BLYP run on Al3In3SbAs4P (Cm) (remark: doubtful: it includes the strain energy of another functional's geometry) finished: In6SbAs4P–Al6SbAs4P mixing energy (Cm endmembers as reference) = 8.584 meV atom⁻¹